DFT results

crystal, symmetry, case, method, volume [Å³/atom]
SrRu2P2, I4/mmm, -, r2SCAN, 18.4
Ag₂ZnPbTe₄, #121, at 1 GPa, r2SCAN, 32.3
K2CaZnSTe2, Cm, -, PET-OMat-S (machine-learned potential), 34.6
BaP2B2O7, R-3m, -, r2SCAN, 12.1
KNbTe₂, #187, -, PBEsol, 27.3
orthorhombic SrCuO₂, -, at 5 GPa, r2SCAN, 13.6
ordered Ge₀.₅Si₂.₅C, #38, -, r2SCAN, 15.1
InBi₂O₄Br, #123, -, r2SCANh, 16.7